Simulation summary

Formula & Symmetry & System & Functional & Remark & Result \\
\hline
Cu at the Σ7 (321)[-111] symmetric tilt grain boundary in bcc Mo & - & substituting for Mo, 5.38 solute atoms per nm² & PBEsol + Landauer transport & the same calculation in r2SCAN missed its lab check on pure metals' clean boundaries; may not be converged & ΔRA relative to the clean boundary 0.232 fΩ m²; resistance-area product 0.970 fΩ m²; mean reflection coefficient for electrons 54.5 %; ballistic Landauer conductance per unit area 0.5614 ×10¹⁵ S/m² \\
monoclinic ZrO$_2$ & P2$_1$/c & hydrogen interstitial, charge 0, spin 1/2, about C1 symmetry, nucleus: Zr with 7 O at 2.13 to 2.26 Å and 1 H at 2.36 Å, with the most spin & HSE06 & hardly checked against measurements for such a metal; this charge is never the stable one; much of the isotropic part may be the PAW potential's error; the isotropic part is numerically unsure by about 3 MHz; the orbital term is left out, and may be large; the isotropic part lacks core polarization & ⁹¹Zr hyperfine interaction tensor eigenvalue closest to zero 39.1 MHz; ⁹¹Zr hyperfine interaction tensor eigenvalue of second-largest magnitude 65.4 MHz; zirconium-91 principal hyperfine coupling (largest in magnitude) 79.8 MHz \\
HNMe2 adsorbed on fluorinated monoclinic HfO2(-111), with 18.3 F per nm² & - & adsorbed without dissociation, 0.76/nm² & r2SCAN+rVV10 & the surface is metastable, as it has a lower form; a bond of the surface opens & distortion energy of the surface on adsorption 0.74 eV; adsorbate distortion energy 0.08 eV; interaction energy (E$_{int}$) of the distorted fragments, adsorbate and surface -2.25 eV; non-local van der Waals contribution to the adsorption energy -0.37 eV \\
InGaZnO$_4$ (amorphous, low density, 5.24 g/cm³) & - & Zn atom (bonded to 4 O at 1.94 to 2.03 Å), non-defective cell, melt-quench realization 2 & LAK on r2SCAN geometries & such values missed their lab check; a learned potential made the glass & ⁶⁷Zn quadrupolar coupling constant C_Q 39.1 MHz \\
interstitial In impurity in hydrogenated silicon nitride dielectric (amorphous SiN:H, [H] = 20 at.%) & - & cell average, taking the minimum-energy configuration from each cell & r2SCAN & not checked against measurements; the glass is a bond-switching model; the guest binds to a flaw of the glass in some cells & (+3/+1) CTL above the VBM 0.27 eV; (+1/0) CTL above the VBM 2.64 eV \\
gas-phase dissociation hfac⁻ → CF3CCHC(O)CF3⁻ + O & - & parent molecule: the neutral radical of the hexafluoroacetylacetonato ligand & ωB97M-V//ωB97X-D3(BJ) & not checked against measurements & D(0 K) 6.32 eV \\
an isolated pair of neutral Fe and Os atoms & - & lowest electronic state found, relative to the separate atoms & scalar-relativistic MP2 & not checked against measurements; lacks spin-orbit coupling, which matters here & interatomic potential energy U(r) at r = 1 Å 132.2 eV; interatomic potential energy U(r) at r = 1.1 Å 76.40 eV; interatomic potential energy U(r) at r = 1.2 Å 42.64 eV \\
the gas-phase protolysis PtCl2(CO)2 + CH3CH(CH3)OH → Pt(CH3CH(CH3)O)Cl(CO)2 + HCl & - & - & ωB97X-D3(BJ) & - & r(Pt–Cl) of the reacting bond in the first reactant 2.28 Å; Mayer bond order of the reacting Pt-Cl bond in the first reactant 0.81; Pt partial charge in the first reactant (Hirshfeld scheme) 0.33 e; H–O bond length (reacting bond, second reactant) 0.96 Å; Mayer bond index for the H-O bond that reacts in the second reactant 0.98 \\
GaEt3 adsorbed on bare β-Ga2O3(010) & - & adsorbed without dissociation, 0.73/nm² & RPBE-D3//r2SCAN+rVV10 & not checked against measurements; the surface is metastable, as it has a lower form; at best metastable, as a reacted form is lower in r2SCAN+rVV10 & E$_{ad}$ (negative values indicate attraction to the surface) -1.48 eV \\
Al$_{0.75}$Sc$_{0.25}$N:Zn,O (layered hexagonal, planarity enforced, Zn = 4.17% of cations, O = 4.17% of anions) & - & cell and ions relaxed to zero stress, single Al$_{34}$Sc$_{12}$Zn$_2$N$_{46}$O$_2$ SQS cell & PBEsol & not checked against measurements & energy relative to the wurtzite phase 93.5 meV per formula unit \\
gaseous VI3⁺ & - & doublet, cation of: vanadium triiodide & r2SCAN-D4//ωB97X-D3(BJ) & - & quartet–doublet electronic energy gap (E$_Q$ − E$_D$) 1.09 eV \\
Ir$_2$Lu$_5$ & C2/c & r2SCAN-relaxed structure, b < c < a & r2SCAN with spin–orbit coupling + Boltzmann transport with a constant relaxation time & the same calculation in r2SCAN missed its lab check on Hall coefficients for a constant mean free path & low-field ordinary Hall constant at 295 K, averaged over field directions (positive if hole-like) -9.33 ×10⁻¹⁰ m³/C \\
HfZrO4 & Pc & Fe on Hf's site, polar orthorhombic phase, Hf and Zr in alternate (001) planes, charge 0, spin 3, about C1 symmetry, nucleus: Fe with 6 O at 2.03 to 2.09 Å, part of the defect and with the most spin & DD-PBE0 on HSE06 geometries & a lower, rearranged state exists & atomic spin population (Voronoi partitioning) 4.263 electrons \\
the reaction CH2C(C)CH2* → CH2CC* + CH2* on N-terminated ε-TaN(10-11) & - & - & RPBE//rev-vdW-DF2 & not checked against measurements & reaction energy with each species adsorbed separately -0.74 eV \\
4H-SiC & - & complex formed by the fluorine interstitial and a silicon monovacancy, 4H polytype, charge 0, spin 3/2, on the hexagonal site of Si, about Cs symmetry, nucleus: C with 3 Si at 1.83 to 1.84 Å, with the most spin, mean of 3 alike & PBEsol on HSE06 geometries & a state with opposed spins is lower; not HSE06's ground state & isotropic ¹³C hyperfine coupling constant 28.3 MHz; dipolar ¹³C hyperfine coupling constant T (A∥ = a$_{iso}$ + 2T) 20.1 MHz; atomic spin population (Voronoi partitioning) 0.670 electrons \\
gaseous Mo(vinyl)F5 & - & name: pentafluoro(vinyl)molybdenum & binary-encounter-Bethe (BEB) theory on Hartree-Fock orbitals with an ωB97M-V threshold & not checked against measurements; Hartree-Fock's electronic state may differ from DFT's & electron-impact total ionization cross section (TICS) at 100 eV 11.9 Å²; electron-impact total ionization cross section (TICS) at 200 eV 10.9 Å²; electron-impact total ionization cross section (TICS) at 500 eV 7.11 Å²; electron-impact total ionization cross section (TICS) at 1000 eV 4.52 Å² \\
W(110) with 3.5 Cl per nm² on its terrace & - & etch step *WCl3 + *Cl → WCl4(g) (the W is an adatom, and takes Cl from the terrace), 1.13 nm² cell & r2SCAN+rVV10 & not checked against measurements; the open-shell product is less sure & reaction energy to the separated products 6.06 eV \\
GaN (wurtzite), Gd content 16.7% of cation sites & - & no applied stress, one quasirandom Ga$_{40}$Gd$_8$N$_{48}$ supercell, lowest-energy route found for polarity inversion of 48 f.u., path unconstrained & LDA & not checked against measurements & polarization switching barrier 90.8 meV per formula unit \\
decomposition of chemisorbed or physisorbed CH$_3$CHCH$_2$ to surface-bound CH$_3$CCH$_2$ and H on Al/Rh-terminated RhAl(110) & - & - & r2SCAN+rVV10//rev-vdW-DF2 & not checked against measurements & reaction energy with each species adsorbed separately 0.36 eV \\
Rh(C$_2$H$_5$)(PF$_3$)$_2$* + H* → Rh(PF$_3$)$_2$* + C$_2$H$_6$* step on the (111) surface of Rh & - & - & RPBE//rev-vdW-DF2 & this method puts whole depositions too far uphill & reaction energy with each species adsorbed separately -0.44 eV \\
β-Si$_3$N$_4$ & - & aluminum on the silicon site, spin magnetic moments of 1 and 0 μB in charge states 0 and -1, respectively & HSE06 & - & (0/-1) CTL above the VBM 0.59 eV; (0/-1) CTL below the CBM 5.18 eV \\
wurtzite AlN with Gd on 8.33% of the cation sites & - & (0001) film at -1% biaxial strain, one quasi-random Al44Gd4N48 cell, uniform polarization reversal through the layered hexagonal structure & PBEsol & not checked against measurements & polarization switching barrier 459.1 meV per formula unit; energy difference between the reversed and initial states at fixed dopant positions 0.6 meV per formula unit \\
substitutional fluorine impurity (F_O) in amorphous In-Ga-Zn-O of composition In:Ga:Zn = 2:1:3 & - & at the oxygen site bound to zinc at 1.94 and 1.97 Å and to indium at 2.12 and 2.27 Å prior to defect formation & r2SCAN & a learned potential made the glass; not checked against measurements; one site in one model; in a larger cell the conduction band may take its electrons; the ion has left its site, so it's more like an interstitial near a neutral vacancy & (+1/-1) CTL below the CBM -0.72 eV \\
Ru(0001) (clean surface) & - & reaction RuO4 → RuO3* + O* at a full inhibitor layer of (dimethylamino)trimethylsilane (bound by SiMe3(NMe2) → SiC5H14N* + ½ H2; 1.9 per nm²), less one molecule per cell,, slab cell with a surface area of 1.57 nm² & optB88-vdW//r2SCAN+rVV10 & not checked against measurements; its electronic state is in doubt & reaction energy from the separated reactants to the adsorbed products -5.04 eV \\
low-cristobalite SiO$_2$(101) (single-silanol coverage: 4.9 nm⁻²) & - & band of the O-H stretch of OH bonded to Si (one mode per cell) at the reacting site after the step O-H* + Mo(NtBu)2(NMe2)2 → O-Mo(NtBu)2(NMe2)* + HNMe2, A$_{cell}$ = 1.6 nm² & r2SCAN+rVV10 & not checked against measurements; the product may have lower forms & infrared intensity I$_⊥$ (per cell, field perpendicular to the surface plane) 6.8 km/mol \\
an O vacancy with added H near the interface of amorphous SiO2 on amorphous InGaZnO4 (model 2) & - & 0.5 Å into the amorphous InGaZnO4 from interface 2 & HSE06 & one site in one model; not checked against measurements & E$_{bind}$ of H (isolated-atom reference, positive = stable against loss of the atom), same charge +1 with and without the atom 4.23 eV \\
gas-phase addition of N$_2$H$_4$ to VOCl$_3$ to form V(NH$_2$NH)(OH)Cl$_3$ & - & - & ωB97X-D3(BJ) & - & V partial charge in the first reactant (Hirshfeld scheme) 0.45 e; H–N bond length (reacting bond, second reactant) 1.02 Å; Mayer bond index for the H-N bond that reacts in the second reactant 0.99 \\
SiMeCl3 adsorbed on bare NiSi(010), in the setting Pnma, whose b is the shortest axis & - & adsorbed without dissociation, 0.89/nm² & r2SCAN+rVV10 & the thin slab distorts; the surface is metastable, as it has a lower form; at best metastable, as a reacted form is lower in r2SCAN+rVV10 & distortion energy of the surface on adsorption 0.31 eV; adsorbate distortion energy 4.18 eV; interaction energy (E$_{int}$) of the distorted fragments, adsorbate and surface -5.87 eV; non-local van der Waals contribution to the adsorption energy -0.57 eV \\
Sm-type Li & - & - & LAK & not checked against measurements & combined area of the spin-up and spin-down Fermi surfaces 30.9 Å⁻²; mean Fermi velocity v$_F$ 9.49 ×10⁵ m/s; density of states at the Fermi level 0.456 states/(eV atom) \\
Al(acac)Cl2* → AlCl2* + acac* on the Al/Sc-terminated Al3Sc(111) surface & - & acac: acetylacetonate & harmonic transition-state theory on rev-vdW-DF2 & this method missed its lab check on barriers & log₁₀ of the forward rate constant k$_f$ (s⁻¹) at 200 °C 6.7; log₁₀ of the forward rate constant k$_f$ (s⁻¹) at 300 °C 8.0; log₁₀ of the forward rate constant k$_f$ (s⁻¹) at 400 °C 8.9; base-10 logarithm of the per-site reverse rate constant in s⁻¹ at 300 °C and unit coverages 9.8; log10 γ at 300 °C, γ = reaction probability per gas-surface collision 0.0 \\
vaporization of solid HfCl$_4$ to HfCl$_4$(g) & - & one-dimensional polymer, space group P2/c, primitive-cell Z = 2 & rev-vdW-DF2 & this method missed its lab check on differences between like compounds; this functional's sublimation energies depend on the pseudopotentials & energy of sublimation in the static-lattice approximation 101.2 kJ mol⁻¹; Δ$_{sub}$H at 298 K 96.4 kJ mol⁻¹ \\
hydroxylated α-Al2O3(0001), with 15.3 bridging OH per nm² & - & Cl atom (in Cl3Hf; bonded to Hf; accepting an H bond from O; Cl-Hf 2.40 Å; one of 2 alike) of the adsorbed product of the step O-H* + HfCl4 → O-HfCl3* + HCl, coverage 0.73 per nm² & r2SCAN+rVV10 & the product may have lower forms & acceptor···H separation in the H bond accepted from O–H 2.35 Å; vertical distance above the highest heavy atom of the adsorbate-free surface 2.8 Å \\